SrAu3Ge (space group P4/nmm) by r²SCAN → bulk modulus B0 80 GPa
Mn13Ge2 (space group C2/m) by r²SCAN → bulk modulus B0 81 GPa
monoclinic V2Cr2C3 (space group C2/m) by r²SCAN → bulk modulus B0 200 GPa
rhombohedral In2BiTe (space group R-3m) by r²SCAN+rVV10 → bulk modulus B0 51 GPa
ZnTiN2 (space group R-3m) by r²SCAN → bulk modulus B0 232 GPa
B2 ScRh by r²SCAN+rVV10 → bulk modulus B0 156 GPa
orthorhombic FeCo3Ge (space group Cmcm) by r²SCAN → bulk modulus B0 189 GPa
tetragonal Nd5GeS4 (space group I4/m) by r²SCAN+rVV10 → bulk modulus B0 87 GPa
orthorhombic Ti2Ni3Ir3 (space group Pmmm) by r²SCAN+rVV10 → bulk modulus B0 265 GPa
orthorhombic Ba2P2S5 (space group Pca21) by r²SCAN+rVV10 → bulk modulus B0 31 GPa
tetragonal MnAu8 (space group I4/mmm) by r²SCAN → bulk modulus B0 147 GPa
hexagonal Ba3Ta6Si4O26 (space group P-62m) by r²SCAN → bulk modulus B0 112 GPa